{"compound": "Mn-Co-Zn compound Mn₂CoZn", "system": "thin (110)-oriented layer, roughly 8 Å in thickness, outermost Zn sites occupied by Mg", "method": "HSE06", "magnetic moment per atom [μB/atom]": 2.33}
{"compound": "indium manganese nickel oxide (In₂MnNiO₆)", "space_group": "P2₁/c, no. 14", "system": "(010) surface, slab thickness = 8.0 Å", "method": "r²SCAN", "magnetic moment per atom [μB/atom]": 0.50}
{"compound": "neptunium arsenide (NpAs₂)", "space_group": "P4/nmm, no. 129", "system": "(100) surface, slab thickness = 3.9 Å", "method": "PBEsol", "magnetic moment per atom [μB/atom]": 0.99}
{"compound": "Mg-Ir compound MgIr₈", "system": "thin (110)-oriented layer, around 12 Å thick, {100} surface in the parent cubic setting, substitutional Co on the outermost Ir sites", "method": "HSE06", "magnetic moment per atom [μB/atom]": 0.85}
{"compound": "rutile O₂V", "system": "(001) surface, slab thickness = 5.6 Å", "method": "r²SCAN", "magnetic moment per atom [μB/atom]": 0.33}
{"compound": "chromium titanium telluride (CrTi₂Te₄)", "space_group": "C2/m, no. 12", "system": "(110) surface, slab thickness = 10.8 Å", "method": "r²SCAN", "remark": "doubtful", "magnetic moment per atom [μB/atom]": 0.55}
{"compound": "CsSeTeTi", "space_group": "Cc, no. 9", "method": "r2SCAN+rVV10", "magnetic moment per atom [μB/atom]": 0.25}
{"compound": "europium cadmium antimonide (EuCd₂Sb₂)", "space_group": "P3̄m1, no. 164", "system": "(101̄1) surface, slab thickness = 10.7 Å", "method": "PBEsol+SOC", "magnetic moment per atom [μB/atom]": 1.39}
{"compound": "Ir-Rh-Co compound Ir₈Rh₂Co", "space_group": "C2/m, no. 12", "system": "(100) surface, slab thickness = 13.2 Å", "method": "PBEsol", "magnetic moment per atom [μB/atom]": 0.14}
{"compound": "CoPt3Ni2", "space_group": "Cmmm", "method": "PBEsol+SOC", "magnetic moment per atom [μB/atom]": 0.66}
{"compound": "RuCo2Ni2Al5", "space_group": "Amm2", "method": "r2SCAN+rVV10", "magnetic moment per atom [μB/atom]": 0.15}
{"compound": "strontium iron rhodium arsenide (SrFeRhAs₂)", "space_group": "I4̄m2, no. 119", "system": "(100) surface, slab thickness = 4.0 Å", "method": "HSE06", "magnetic moment per atom [μB/atom]": 0.65}